DFT results

antipolar orthorhombic ZrO₂ (Pbca) with 12.5 cat.% Gd, 6.25 cat.% Ce and charge-compensating oxygen vacancies (3.12% of O sites), zero external stress, random alloy modelled by one Zr₂₆Gd₄Ce₂O₆₂ SQS by HSE06 on r²SCAN+rVV10 geometries (remark: not checked against measurements; the antipolar phase is strongly distorted; 4f levels left out) => theoretical Eg (counting any defect levels) 3.68 eV
baddeleyite-type hafnium(IV) oxide, Auᵢ, charge +2, spin 1/2, about Ci symmetry, nucleus: O with 1 Au at 2.10 Å and 3 Hf at 2.18 to 2.21 Å, 2.1 Å from the atom with the most spin, mean of 2 alike by HSE06 (remark: this charge is never the stable one) => integrated p spin density inside the atomic PAW sphere 0.121 electrons